Simulation summary

With hybrid DFT (HSE06), we obtain for interstitial C near the interface of SiO2 on the polar faces of 4H-SiC (model 3) (5.0 Å into the amorphous SiO2 from interface 2, the C face, (000-1), of 4H-SiC against SiO2, bonded to 1 O + 1 Si at charge +2, bonded to 1 O + 2 Si at charge -2) (remark: one site in one model; shallow levels aren't counted; includes a wider rearrangement of the stack) a stable charge state q at E_F = E_V (4H-SiC) of 2 e and a thermodynamically stable charge state with the Fermi level at the 4H-SiC CBM of 0.00 e.